Calculated properties

Cu6LaAs2 (space group P4/mmm, No. 123)
functional: r2SCAN meta-GGA
formation energy: -0.39 eV per atom

Y2TiCu6 (space group P6/mmm)
functional: r2SCAN meta-GGA
remark: doubtful: it includes the strain energy of another functional's geometry
formation energy: -0.08 eV per atom

LaAsSb (space group P4/nmm, No. 129)
functional: HSE06 hybrid DFT
remark: doubtful: it includes the strain energy of another functional's geometry
formation energy: -1.00 eV per atom

Nb7Ti (space group P4/mmm, No. 123)
functional: SevenNet-l3i5 (machine-learned potential)
formation energy: 0.01 eV per atom

HfIrSn (space group Pnma)
functional: LAK
remark: doubtful: it includes the strain energy of another functional's geometry
formation energy: -0.52 eV per atom

Al3Cu2Ru (space group P-3m1, No. 164)
functional: rev-vdW-DF2
remark: doubtful: it includes the strain energy of another functional's geometry
formation energy: -0.38 eV per atom

Sc4CSeS2 (space group Imma, No. 74), Imma configuration, 46% heteroatomic pairs
functional: BLYP
remark: doubtful: it includes the strain energy of another functional's geometry
formation energy: -1.65 eV per atom

CuIr3Zr2Si4 (space group P-4m2, No. 115)
functional: r2SCAN meta-GGA
formation energy: -0.85 eV per atom

NiCoBa2Sb2 (space group P-6m2, No. 187)
functional: DFT (PBEsol)
formation energy: -0.48 eV per atom

In2MgP2 (space group P6_3/mmc, No. 194)
functional: HSE06 hybrid DFT
remark: doubtful: it includes the strain energy of another functional's geometry
formation energy: -0.36 eV per atom

Ga2In2P3As (space group R3m, No. 160)
functional: PET-OMAD-S (machine-learned potential)
formation energy: -0.26 eV per atom

Nb2MnO6 (space group P4_2/mnm, No. 136)
functional: r2SCAN+rVV10
formation energy: -2.77 eV per atom